Calculated properties

Nb2MoO8 (space group P1) by SevenNet-l3i5 (machine-learned potential) (remark: without LO-TO splitting) -> top optical phonon 870 cm-1
K2NaCuF6 elpasolite by DFT-r2SCAN -> largest spin moment on one atom 1.236 μB
KC2S2 (space group I4/mmm) by optB88-vdW -> hole mass (harmonic mean over directions) 1.188 m_e, shear modulus (Hill average) 7.43 GPa, Young's modulus (Hill average) 18.86 GPa, Poisson's ratio (Hill average) 0.269, longitudinal speed of sound in a polycrystal 3.616 km/s
PtGeSTe (space group C2/m) by BLYP -> density of states within about 0.2 eV of the Fermi level 0.506 states/eV per atom
ZrTiTe4 (space group P2/m), -3% uniaxial strain along [001] by DFT (LDA) (remark: without LO-TO splitting) -> top optical phonon 255 cm-1
AuCuIn2O4 (space group P-6m2), at 4 gigapascals by PET-OMat-S (machine-learned potential) -> volume 14.3 Å³/atom
MgNbNi2 (space group P4/mmm) by DFT-HSE06 -> bulk modulus 135 GPa
La3Y3Zn3AlTl2 (space group Imm2) by DFT-HSE06 -> theoretical band gap 0.00 eV
Na2YInO4 (space group P2/m) by DFT-r2SCAN -> mean distance from the In site to its 6 nearest neighbours 2.232 Å
Fe7Al2 (space group P-3m1), at 6 gigapascals by rev-vdW-DF2 -> density of states within about 0.2 eV of the Fermi level 0.882 states/eV per atom, spin polarisation near the Fermi level -19.16 %, largest spin moment on one atom 2.288 μB
In7Sn2 (space group P-31m), -0.8% biaxial strain in the (11-20) plane by HSE12s -> volume 26.5 Å³/atom
Na2K3Br5 (space group C2/m) by DFT-PBEsol (remark: without LO-TO splitting) -> top optical phonon 151 cm-1
SrAg2Cu (space group R3m) by DFT-PBEsol -> phonon-limited resistivity at 300 K 10.8 μΩ cm
Mg3Pt2Au (space group P4/mmm) by MS0 -> theoretical band gap 0.00 eV
MgZnPb2Br8 (space group C2/m), -4.5% [010] uniaxial strain, lateral dimensions fixed by HSE06+D3(BJ) (remark: without LO-TO splitting) -> top optical phonon 256 cm-1
Lu3ScC2F4 (space group Cm) by rVV10 -> volume 14.6 Å³/atom
ordered Lu2Se2.5S0.5 (space group P-1) by DFT-PBEsol -> lowest optical phonon at the zone centre (negative if imaginary) 63.02 cm⁻¹
Heusler HfRu2Sn (space group Fm-3m) by WC -> density of states within about 0.2 eV of the Fermi level 0.122 states/eV per atom
PbGe3C2 (space group P3m1), at 5 gigapascals by DFT-HSE06 -> lowest optical phonon at the zone centre (negative if imaginary) 58.38 cm⁻¹
PdAuNiSn2 (space group P3m1), -0.5% (10-10) biaxial strain by DFT-HSE06 -> lowest optical phonon at the zone centre (negative if imaginary) 60.41 cm⁻¹
Zn3V2O8 (space group P-1), at 15 GPa by DFT-r2SCAN (remark: without LO-TO splitting) -> top optical phonon 910 cm-1
InGa3TlSb5 (space group R3m) by PET-OMat-S (machine-learned potential) -> lowest optical phonon at the zone centre (negative if imaginary) 21.01 cm⁻¹
CsRbHCl (space group R3m), +0.8% biaxial strain in the (0001) plane by GW (G₀W₀@PBE) -> theoretical band gap 5.47 eV
Sc3GeSe2 (space group Immm), +1.5% uniaxial strain along [100] by DFT-HSE06 (remark: without LO-TO splitting) -> top optical phonon 260 cm-1